According to r2SCAN, monoclinic Cs4AuLiAs2 in C2/m, no. 12 has a ⟨d⟩ from the Li site to its 2 NNs of 2.498 Å.